Computed values

DFT (r2SCAN) gives monoclinic ZnAg<sub>5</sub>Li<sub>6</sub> (space group C2/m, No. 12) a nearest neighbours (Li–Ag) of 2.70 Å and a nearest neighbours (Li–Zn) of 2.73 Å.